* InGa2P2Sb (Cm), (010) surface, 4.1 Å film: HSE06 ionization potential (IP) 5.7 eV
* (100)-oriented tetragonal Br2Li4O surface (I4/mmm, No. 139), 7.8 Å film: r2SCAN ionization potential (IP) 6.0 eV
* Ag3PTe4 (Pmn21), (100) surface, 8.6 Å film: PBEsol ionization potential (IP) 4.6 eV
* Rb2LiRhH6 (P-3m1), (11-20) surface, 11.8 Å film: r2SCAN ionization potential (IP) 4.4 eV
* Br2SeSr2, Te on the Br site in a sheet, 1 in 14: HSE06 ionization potential (IP) 6.8 eV
* RbY2TlS4 (P-6m2), (11-20) surface, 6.0 Å film: PBEsol ionization potential (IP) 4.1 eV
* K2CdGeO4 (I-4), (100) surface, 8.8 Å film: LDA ionization potential (IP) 5.8 eV
* (010)-oriented orthorhombic CdKSnTe4Tl surface (I222, No. 23), 8.4 Å film: PBEsol ionization potential (IP) 5.5 eV